GGA-PBEsol run on (010)-oriented Ga2Zn2Au7 surface in Imm2, film thickness 18.5 Å finished: specific surface energy = 0.75 J m-2
GGA-PBEsol run on (010)-oriented Bi3ScSe6 surface in P21/m, film thickness 4.0 Å finished: specific surface energy = 0.27 J m-2
LDA run on (100)-oriented CuZrSi2 surface in P4/nmm, film thickness 5.5 Å (remark: doubtful: it includes the strain energy of another functional's geometry) finished: specific surface energy = 2.23 J m-2
rev-vdW-DF2 run on (100)-oriented Na2CN2 surface in C2/m, film thickness 14.2 Å (remark: doubtful: it includes the strain energy of another functional's geometry) finished: specific surface energy = 0.73 J m-2
r2SCAN+D3(BJ) run on (010)-oriented ZnAg2CaF8 surface in C2/m, film thickness 3.4 Å finished: specific surface energy = 0.45 J m-2
MACE-MPA-0 (machine-learned potential) run on (100)-oriented TaSnO3 surface in C2, film thickness 5.2 Å finished: specific surface energy = 0.52 J m-2
r2SCAN+D3(BJ) run on CsNaPtAs2 in Cmcm, (100) surface, 10.2 Å film (remark: doubtful: it includes the strain energy of another functional's geometry) finished: specific surface energy = 0.50 J m-2
r²SCAN run on MnP-type NiSi in Pnma, (001) surface, 11.0 Å film finished: specific surface energy = 2.03 J m-2
HSEsol run on (001)-oriented BiYBa surface in I4/mmm, film thickness 9.1 Å (remark: doubtful: it includes the strain energy of another functional's geometry) finished: specific surface energy = 0.28 J m-2
r²SCAN run on (010)-oriented Bi2Rh2Y surface in Pmmn, film thickness 4.7 Å finished: specific surface energy = 0.73 J m-2
HSE06 run on (10-11)-oriented Ce2N2Se surface in P-3m1, film thickness 9.1 Å finished: specific surface energy = 1.25 J m-2
r2SCAN+D4 run on (001)-oriented Sr2SiO4 surface in Fddd, film thickness 6.4 Å (remark: doubtful: it includes the strain energy of another functional's geometry) finished: specific surface energy = 0.89 J m-2
r²SCAN run on (10-10)-oriented Sn3Pt2RhLa3 surface in P-62m, film thickness 6.6 Å finished: specific surface energy = 1.17 J m-2
r²SCAN run on (100)-oriented Hg2Cd3S4Se surface in I-4m2, film thickness 4.2 Å finished: specific surface energy = 0.29 J m-2
r2SCAN+SOC run on TaSiC2 in Cm, (010) surface, 4.9 Å film (remark: doubtful: it includes the strain energy of another functional's geometry) finished: specific surface energy = 2.01 J m-2
PET-OMAD-S (machine-learned potential) run on (100)-oriented Ag2CaGe2 surface in I4/mmm, film thickness 6.4 Å finished: specific surface energy = 0.94 J m-2
HISS run on In2PAs in Pca21, (110) surface, 10.3 Å film (remark: doubtful: it includes the strain energy of another functional's geometry) finished: specific surface energy = 0.76 J m-2
r²SCAN run on Ca2RhAl3 in P63/mmc, (10-10) surface, 14.4 Å film finished: specific surface energy = 0.96 J m-2
HSE06 run on (10-11)-oriented HgAs2 surface in P-3m1, film thickness 11.1 Å (remark: doubtful: it includes the strain energy of another functional's geometry) finished: specific surface energy = 0.26 J m-2
r2SCAN+D3(BJ)-ATM run on (110)-oriented LaCa3Ge2 surface in Pmc21, film thickness 4.2 Å (remark: doubtful: it includes the strain energy of another functional's geometry) finished: specific surface energy = 0.80 J m-2
BEEF-vdW run on Al2AsSb in R-3m, (010) surface, 7.6 Å film (remark: doubtful: it includes the strain energy of another functional's geometry) finished: specific surface energy = 0.57 J m-2
HISS run on (110)-oriented AlZnMg3 surface in C2/m, film thickness 12.5 Å (remark: doubtful: it includes the strain energy of another functional's geometry) finished: specific surface energy = 0.71 J m-2
GGA-PBEsol run on Rh2Co3 in R-3m, (10-11) surface, 4.5 Å film finished: specific surface energy = 2.66 J m-2
r²SCAN run on (100)-oriented BiSr4Br5 surface in C2/m, film thickness 9.2 Å finished: specific surface energy = 0.17 J m-2
PET-OMAD-S (machine-learned potential) run on ZnGeO3 in Pnma, (001) surface, 5.0 Å film finished: specific surface energy = 1.14 J m-2
LDA run on (100)-oriented ordered Mg0.2Zn0.8Se surface in I-4, film thickness 13.5 Å (remark: doubtful: it includes the strain energy of another functional's geometry) finished: specific surface energy = 0.89 J m-2
GGA-PBEsol run on Sc2SiSe in Cmcm, (010) surface, 10.4 Å film finished: specific surface energy = 0.37 J m-2
LDA+SOC run on (100)-oriented NiPt2Fe3 surface in C2/m, film thickness 6.4 Å (remark: doubtful: it includes the strain energy of another functional's geometry) finished: specific surface energy = 1.90 J m-2
r²SCAN run on (10-10)-oriented SnPb3S4 surface in R-3m, film thickness 3.6 Å finished: specific surface energy = 0.43 J m-2
SevenNet-0 (machine-learned potential) run on RhNi2Te6 in P-31m, (11-20) surface, 10.1 Å film finished: specific surface energy = 0.28 J m-2
HSE06 run on (010)-oriented VCuRb2S4 surface in Fddd, film thickness 13.2 Å finished: specific surface energy = 0.24 J m-2
r2SCAN+D3(BJ) run on (11-20)-oriented Al3Ag4 surface in R3m, film thickness 7.3 Å finished: specific surface energy = 1.30 J m-2